RuCl2(CO)2 adsorbed on O-precovered Ru(0001) with 9.8 O atoms per nm², surface cell area 1.02 nm² by rev-vdW-DF2 -> Bader charge on the adsorbate (net) -0.38 e, ΔΦ_ads -0.15 eV, maximum harmonic vibrational wavenumber of the adsorbate 2020 cm⁻¹
tricarbonyl(1,3-cyclohexadiene)ruthenium adsorbed on TiN(111), with a full layer of O in the places of the next N, coverage 1.08 × 10¹⁴ cm⁻², molecular state by r2SCAN+rVV10 (remark: an idealized termination) -> Bader charge on the adsorbate (net, positive for electron loss) 0.06 e, change in work function on adsorption (ΔΦ) -0.21 eV
CHCHCCCHO adsorbed on the Mo (321) facet by rev-vdW-DF2 -> Bader charge on the adsorbate (net) -2.38 e, adsorption-induced work function change at a coverage of one adsorbate per 1.11 nm² -0.25 eV, maximum harmonic vibrational wavenumber of the adsorbate 3026 cm⁻¹
HNEtMe adsorbed on bare Ir(111), coverage 0.98 × 10¹⁴ cm⁻², molecular state by r2SCAN+rVV10 -> Bader charge on the adsorbate (net, positive for electron loss) 0.21 e, change in work function on adsorption (ΔΦ) -1.37 eV